Simulation summary

| Formula | Symmetry | Method | Mean Bader charge (Cs) [e] | Mean Bader charge (Li) [e] | Mean Bader charge (Hg) [e] | Mean Bader charge (Br) [e] |
|---|---|---|---|---|---|---|
| Cs2LiHgBr5 | Cmc2_1, No. 36 | r²SCAN+rVV10 | 0.84 | 0.90 | 0.77 | -0.67 |